In₃₁MoO₃₂ (I4mm) / r2SCAN (remark: the magnetic order is undecided) / largest atomic magnetic moment: 1.52 μ_B / μ_0M_s: 0.03 T / min(E_non-FM) − E_FM: 0.0 meV per magnetic atom